rev-vdW-DF2//r2SCAN+rVV10 gives AlMe3 adsorbed on amorphous SiO2 with 2.1 OSiMe3 and 2.1 OH per nm² (coverage 0.69 per nm², intact) (remark: not checked against measurements; distant slab atoms move, so it may depend on the cell's size; one small patch, and a learned potential made the glass; counts from the monomer, though the vapour can be largely dimers; the surface is metastable, as it has a lower form) an adsorption energy, defined as E(adsorbate/surface) − E(surface) − E(free adsorbate) of -0.93 eV.